formula  system  functional  remark  d_min(Hf–O) [Å]  d_max(Hf–O) [Å]  d_min(Hf–F) [Å]  d_max(Hf–F) [Å]  Hf(surface)-As(adsorbate) bond distance [Å]
a-HfO2 with F coverage of 6.7 nm⁻²  surface Hf atom (bonded to 3 O and 3 F, and to As of the adsorbate; 2.7 Å below the adsorbate-free surface's top heavy atom) beside intact adsorbed AsH3, coverage 0.84 per nm²  r2SCAN+rVV10  one small patch, and a learned potential made the glass; the surface is metastable, as it has a lower form; a bond of the surface opens  1.95  2.03  2.21  2.26  2.92